Calculated properties

AgCuAl2S4 [I-42m] was studied in r²SCAN, where its hole conductivity effective mass (directional harmonic mean) equals 0.712 mₑ, its shear modulus (VRH average) equals 28.05 GPa, its E_Hill equals 75.42 GPa, its second-order elastic constant C11 equals 106.4 GPa and its second-order elastic constant C12 equals 73.32 GPa.
NaMg2InS4 [I-42m] was studied in GGA-PBEsol (remark: doubtful), where its hole conductivity effective mass (directional harmonic mean) equals 0.755 mₑ.
Within DFT-LDA, Cu2ZnSiS2Se2 [Fmm2] is found to have a hole conductivity effective mass (directional harmonic mean) of 0.327 mₑ, a shear modulus (VRH average) of 36.20 GPa, an E_Hill of 95.59 GPa, a Poisson's ratio from the Hill-averaged bulk and shear moduli of 0.320 and a longitudinal acoustic velocity (polycrystalline average) of 5.275 km s⁻¹.
AlGaSe2 [Cm] was studied in rVV10, where its hole conductivity effective mass (directional harmonic mean) equals 0.949 mₑ, its shear modulus (VRH average) equals 15.75 GPa, its E_Hill equals 39.87 GPa and its Poisson's ratio from the Hill-averaged bulk and shear moduli equals 0.266.
Within GGA-PBEsol, BaMgPH [P3m1] is found to have a hole conductivity effective mass (directional harmonic mean) of 0.479 mₑ, a shear modulus (VRH average) of 29.57 GPa, an E_Hill of 72.26 GPa, a second-order elastic constant C11 of 111.6 GPa and a second-order elastic constant C12 of 47.12 GPa.
Within r2SCAN+D3(BJ), FrK4Br5 [Immm] (remark: doubtful) is found to have a hole conductivity effective mass (directional harmonic mean) of 0.985 mₑ.
Within r²SCAN, CaZn2PCl3 [Pm] (remark: doubtful) is found to have a hole conductivity effective mass (directional harmonic mean) of 1.643 mₑ.
Within r²SCAN, NaLiCu2Br4 [I222] (remark: doubtful: it relaxed to a cell whose proportions differ from the given one's by over 8%) is found to have a hole conductivity effective mass (directional harmonic mean) of 1.305 mₑ.
Within r²SCAN, Sr2B2S5 [P1] is found to have a hole conductivity effective mass (directional harmonic mean) of 1.048 mₑ.
SrV2PdS8 [P-3] was studied in SOGGA11, where its hole conductivity effective mass (directional harmonic mean) equals 0.985 mₑ.
SrHgF4 [P4/nmm] (2 + 2 superlattice) was studied in HLE17, where its hole conductivity effective mass (directional harmonic mean) equals 3.416 mₑ.
LiLu2TaO6 [P2_1/c] was studied in AK13 (remark: doubtful), where its hole conductivity effective mass (directional harmonic mean) equals 2.800 mₑ.
Within WC, magnesite (magnesium carbonate) [R-3c] is found to have a hole conductivity effective mass (directional harmonic mean) of 2.931 mₑ.
In2Ga2Te5Se [Cm] was studied in PBEsol+D3(BJ) (remark: doubtful), where its hole conductivity effective mass (directional harmonic mean) equals 0.542 mₑ.
Within GGA-PBEsol, MgPb3S4 [C2/m] is found to have a hole conductivity effective mass (directional harmonic mean) of 0.218 mₑ, a shear modulus (VRH average) of 31.19 GPa, an E_Hill of 79.56 GPa, a Poisson's ratio from the Hill-averaged bulk and shear moduli of 0.276 and a longitudinal acoustic velocity (polycrystalline average) of 3.853 km s⁻¹.
Within r²SCAN, Li2MgZnN2 [R3m] is found to have a hole conductivity effective mass (directional harmonic mean) of 0.524 mₑ.